Computed values

SrY$_2$RhO$_6$ (010) surface (P2$_1$/c, no. 14), O termination above O, O and Y, from the bulk band edges | DFT-r2SCAN | E$_{vac}$ − E$_{VBM}$ 4.04 eV
CaScS$_2$F (100) surface (P4/nmm, no. 129), CaScS$_2$F termination above CaScS$_2$F, from the bulk band edges | DFT-HSE06 | E$_{vac}$ − E$_{VBM}$ 6.82 eV
MgGe2O5 (C2/c), (110) surface, ending in O over MgGeO, from the bulk band edges | DFT-HSE06 | E$_{vac}$ − E$_{VBM}$ 8.46 eV
Sc$_2$ZrMoO$_8$ (100) surface (Cmmm, no. 65), O termination above O, from the bulk band edges | DFT-r2SCAN | E$_{vac}$ − E$_{VBM}$ 7.44 eV
BaPtF6 (R-3m), (01-12) surface, ending in F over 2 F, from the bulk band edges | DFT-r2SCAN | E$_{vac}$ − E$_{VBM}$ 8.08 eV
alpha-tin(II) fluoride (10$\bar{1}$) surface (C2/c, no. 15), F termination above Sn, from the bulk band edges | DFT-r2SCAN | E$_{vac}$ − E$_{VBM}$ 5.53 eV
ordered Ba₀.₅Ca₀.₅O (102) (Pnma, No. 62), Ba-terminated, with O, Ba and O beneath, from the bulk band edges | DFT-HSE06 | E$_{vac}$ − E$_{VBM}$ 4.08 eV
YCuS$_2$ (010) surface (P2$_1$2$_1$2$_1$, no. 19), S termination above S, from the bulk band edges | DFT-HSE06 | E$_{vac}$ − E$_{VBM}$ 6.45 eV